Calculated properties

[r2SCAN-D4//ωB97X-D3(BJ)] gaseous In(EtCp)Me, name: (ethylcyclopentadienyl)(methyl)indium (remark: not checked against measurements): vertical ionization potential = 6.34 eV, adiabatic ionization energy = 5.83 eV, EA_vert = 0.97 eV, EA_ad (rearranged anion structure) = 1.68 eV, anion VDE (rearranged anion structure) = 2.28 eV
[PBE0-D3(BJ)//ωB97X-D3(BJ)] gaseous SiMe3(vinyl), name: vinyltrimethylsilane (remark: not checked against measurements): vertical ionization potential = 9.43 eV, adiabatic ionization energy = 8.90 eV
[r2SCAN-D4//ωB97X-D3(BJ)] gaseous Ti(OEt)4, name: tetraethoxotitanium (remark: not checked against measurements): vertical ionization potential = 8.53 eV, adiabatic ionization energy = 8.27 eV, electron affinity E(optimized neutral) − E(optimized anion) = 0.08 eV, vertical electron detachment energy of the anion = 0.74 eV
[B2GP-PLYP-D3(BJ)//ωB97X-D3(BJ)] gaseous iPrCp, name: isopropylcyclopentadienyl radical (remark: not checked against measurements): vertical ionization potential = 7.96 eV, AIE (cation rearranges) = 7.01 eV, EA_vert = 1.55 eV, vertical electron detachment energy of the anion = 1.97 eV
[PBE0-D3(BJ)//ωB97X-D3(BJ)] gaseous Ru(CO)4(thf), name: tetracarbonyl(tetrahydrofuran)ruthenium (remark: not checked against measurements): vertical ionization potential = 7.63 eV, adiabatic ionization energy = 6.65 eV, EA_vert = 0.37 eV, EA_ad (anion is a loosely bound fragment complex) = 1.62 eV, VDE of the anion (dissociated into weakly bound fragments) = 2.66 eV
[B2GP-PLYP-D3(BJ)//ωB97X-D3(BJ)] gaseous SnH3(NCO), name: trihydrido(isocyanato)tin (remark: not checked against measurements): vertical ionization potential = 10.68 eV, adiabatic ionization energy = 10.20 eV, electron affinity E(optimized neutral) − E(optimized anion) = 0.48 eV, vertical electron detachment energy of the anion = 2.30 eV
[r2SCAN-D4//ωB97X-D3(BJ)] gaseous B(NMe2)2, name: bis(dimethylamido)boron (remark: not checked against measurements): vertical ionization potential = 6.60 eV, adiabatic ionization energy = 5.10 eV
[r2SCAN-D4//ωB97X-D3(BJ)] gaseous i-C3F7CN, name: heptafluoroisobutyronitrile (remark: this method's mean absolute error is over its lab check's limit): vertical ionization potential = 12.51 eV
[ωB97M-V//ωB97X-D3(BJ)] gaseous 1,4-C6H4F2, name: 1,4-difluorobenzene: vertical ionization potential = 9.24 eV, adiabatic ionization energy = 8.94 eV
[r2SCAN-D4//ωB97X-D3(BJ)] gaseous MnOCl2, name: dichlorooxomanganese (remark: not checked against measurements): vertical ionization potential = 10.26 eV, AIE (cation rearranges) = 10.69 eV, EA_vert = 2.47 eV, electron affinity E(optimized neutral) − E(optimized anion) = 2.91 eV, vertical electron detachment energy of the anion = 3.86 eV
[B2GP-PLYP-D3(BJ)//ωB97X-D3(BJ)] gaseous SiFClBr2, name: dibromochlorofluorosilane: vertical ionization potential = 11.07 eV, adiabatic ionization energy = 10.64 eV
[ωB97M-V//ωB97X-D3(BJ)] gaseous CoOI, name: iodooxocobalt (remark: not checked against measurements; includes a large, rough spin-orbit shift; spin-contaminated): vertical ionization potential = 9.65 eV
[CCSD(T)//ωB97X-D3(BJ)] gaseous Zn(SiH3)2, name: bis(silyl)zinc (remark: not checked against measurements): vertical ionization potential = 8.85 eV, adiabatic ionization energy = 8.31 eV, electron affinity E(optimized neutral) − E(optimized anion) = 0.40 eV, vertical electron detachment energy of the anion = 1.11 eV
[r2SCAN-D4//ωB97X-D3(BJ)] gaseous Ti(C5Me5)(OMe), name: methoxo(pentamethylcyclopentadienyl)titanium (remark: not checked against measurements): vertical ionization potential = 5.57 eV, adiabatic ionization energy = 5.48 eV, EA_vert = 0.08 eV
[ωB97M-V//ωB97X-D3(BJ)] gaseous ZnMe(NHtBu), name: (tert-butylamido)(methyl)zinc (remark: not checked against measurements): vertical ionization potential = 7.86 eV, adiabatic ionization energy = 7.65 eV
[PBE0-D3(BJ)//ωB97X-D3(BJ)] gaseous SnCl4(thf), name: tetrachloro(tetrahydrofuran)tin (remark: not checked against measurements): vertical ionization potential = 10.24 eV, adiabatic ionization energy (cation is a weakly bound complex of fragments) = 9.19 eV, EA_vert = 0.98 eV, EA_ad (anion is a loosely bound fragment complex) = 2.30 eV, VDE of the anion (dissociated into weakly bound fragments) = 3.90 eV
[ωB97M-V//ωB97X-D3(BJ)] gaseous TaI4, name: tantalum tetraiodide (remark: not checked against measurements; unsure, as CCSD(T) disagrees): vertical ionization potential = 6.94 eV
[ωB97M-V//ωB97X-D3(BJ)] gaseous GeH2Et2, name: diethylgermane (remark: not checked against measurements): vertical ionization potential = 9.90 eV, adiabatic ionization energy = 8.95 eV
[PBE0-D3(BJ)//ωB97X-D3(BJ)] gaseous RuCl(CO), name: carbonylchlororuthenium (remark: not checked against measurements; a ground state's spin is unsure): vertical ionization potential = 9.31 eV, adiabatic ionization energy = 8.55 eV, EA_vert = 2.25 eV, electron affinity E(optimized neutral) − E(optimized anion) = 2.45 eV
[B2GP-PLYP-D3(BJ)//ωB97X-D3(BJ)] gaseous GaMe2(OCH2CF3), name: dimethyl(2,2,2-trifluoroethoxo)gallium (remark: not checked against measurements): vertical ionization potential = 10.03 eV, adiabatic ionization energy = 9.04 eV, electron affinity E(optimized neutral) − E(optimized anion) = 0.29 eV, vertical electron detachment energy of the anion = 1.38 eV
[CCSD(T)//ωB97X-D3(BJ)] gaseous IrO2Cl2, name: dichlorodioxoiridium (remark: not checked against measurements; a large triples correction): vertical ionization potential = 9.67 eV
[PBE0-D3(BJ)//ωB97X-D3(BJ)] gaseous MoCpH(CO), name: carbonyl(cyclopentadienyl)hydridomolybdenum (remark: not checked against measurements): vertical ionization potential = 6.85 eV, adiabatic ionization energy = 6.68 eV, EA_vert = 0.99 eV
[CCSD(T)//ωB97X-D3(BJ)] gaseous InH(NH2)2, name: diamidohydridoindium (remark: not checked against measurements): vertical ionization potential = 8.96 eV, adiabatic ionization energy = 8.48 eV, electron affinity E(optimized neutral) − E(optimized anion) = 0.33 eV, vertical electron detachment energy of the anion = 1.10 eV
[ωB97M-V//ωB97X-D3(BJ)] gaseous GaCl3(SMe2), name: trichloro(dimethyl sulfide)gallium (remark: not checked against measurements): vertical ionization potential = 10.52 eV, adiabatic ionization energy (cation is a weakly bound complex of fragments) = 9.32 eV, EA_ad (anion is a loosely bound fragment complex) = 1.11 eV, VDE of the anion (dissociated into weakly bound fragments) = 3.49 eV
[ωB97M-V//ωB97X-D3(BJ)] gaseous IrCp(CO)(NH3), name: ammine(carbonyl)(cyclopentadienyl)iridium (remark: not checked against measurements): vertical ionization potential = 6.21 eV, adiabatic ionization energy = 6.01 eV, EA_ad (anion is a loosely bound fragment complex) = 0.33 eV, VDE of the anion (dissociated into weakly bound fragments) = 1.97 eV
[r2SCAN-D4//ωB97X-D3(BJ)] gaseous BBr2I, name: dibromoiodoborane (remark: this method's mean absolute error is over its lab check's limit): vertical ionization potential = 9.42 eV
[ωB97M-V//ωB97X-D3(BJ)] gaseous Cu(OAc)2, name: bis(acetato)copper (remark: not checked against measurements; far from the other functionals; spin-contaminated): vertical ionization potential = 9.82 eV
[CCSD(T)//ωB97X-D3(BJ)] gaseous CHClBr, name: bromochloromethyl radical (remark: not checked against measurements): vertical ionization potential = 8.40 eV, EA_vert = 0.48 eV, electron affinity E(optimized neutral) − E(optimized anion) = 1.57 eV, vertical electron detachment energy of the anion = 2.60 eV
[ωB97M-V//ωB97X-D3(BJ)] gaseous CoCl(OH), name: chloro(hydroxo)cobalt (remark: not checked against measurements): vertical ionization potential = 10.35 eV, adiabatic ionization energy = 10.17 eV, EA_vert = 1.65 eV, electron affinity E(optimized neutral) − E(optimized anion) = 1.87 eV, vertical electron detachment energy of the anion = 2.08 eV
[B2GP-PLYP-D3(BJ)//ωB97X-D3(BJ)] gaseous n-C4F9, name: nonafluorobutyl radical (remark: not checked against measurements): vertical ionization potential = 10.31 eV, EA_vert = 1.01 eV, vertical electron detachment energy of the anion = 3.04 eV
[CCSD(T)//ωB97X-D3(BJ)] gaseous IrHCl2, name: dichlorohydridoiridium (remark: not checked against measurements): vertical ionization potential = 9.77 eV, adiabatic ionization energy = 9.73 eV, EA_vert = 2.81 eV, electron affinity E(optimized neutral) − E(optimized anion) = 2.97 eV, vertical electron detachment energy of the anion = 3.16 eV
[r2SCAN-D4//ωB97X-D3(BJ)] gaseous MoCpMe, name: (cyclopentadienyl)(methyl)molybdenum (remark: not checked against measurements): vertical ionization potential = 6.27 eV, adiabatic ionization energy = 6.05 eV, EA_vert = 0.36 eV, electron affinity E(optimized neutral) − E(optimized anion) = 0.43 eV, vertical electron detachment energy of the anion = 0.68 eV